Electrons in HoP5 (P21/m) was studied in r²SCAN+SOC (remark: The undoped crystal's own electrons and holes change the coefficient by 10 μV/K or more up to 10¹⁹ per cm³ at 600 K and up to 10¹⁹ at 900 K, and the second set's often at heavier doping and lower temperature too. Those values hang on the gap, and on giving electrons and holes the same relaxation time. r2SCAN usually makes a gap too narrow. In the DFT code and without spin-orbit coupling, HSE06 gives these bands a gap of 0.67 eV), where its max. power factor/τ (T = 300 K) equals 4.0 ×10¹⁰ W/(m K² s), its max. power factor/τ (T = 600 K) equals 11 ×10¹⁰ W/(m K² s) and its max. power factor/τ (T = 900 K) equals 21 ×10¹⁰ W/(m K² s).